First-principles data

Crystal & Case & Functional & Result \\
\hline
aqueous [Cu(C3H3NS)(H2O)3]⁺ & tetrahedral, singlet, ligand bound by 1 ring N; ligand, in any protonation state: thiazole & B3LYP-D4/C-PCM with 12 explicit outer waters & average distance between Cu and the coordinating ring N of the ligand 1.963 angstrom; average Cu–Ow bond distance 2.213 angstrom; no. of H-bonds donated to outer H₂O 6; count of accepted hydrogen bonds from outer-sphere water 3 \\
aqueous [Cu(C3H4N2)(OH)(H2O)3]⁺ & square pyramidal, doublet, ligand bound by 1 ring N, protonated at ring N; ligand, in any protonation state: imidazole & B3LYP-D4/C-PCM with 12 explicit outer waters & average distance between Cu and the coordinating ring N of the ligand 1.994 angstrom; Cu–O(H) bond length (avg.) 1.957 angstrom; average Cu–Ow bond distance 2.148 angstrom; no. of H-bonds donated to outer H₂O 7; count of accepted hydrogen bonds from outer-sphere water 3 \\